Formula & Space group & Functional & Theoretical energy gap [eV] \\
\hline
AlGa5Sb6 & No. 156 & HSE & 0.85 \\
ordered Ba0.8Ca0.2Se & No. 166 & TM & 1.84 \\
CdGe2I6 & C2/m & HISS & 3.05 \\
Al2La4O & No. 139 & HSE & 0.00 \\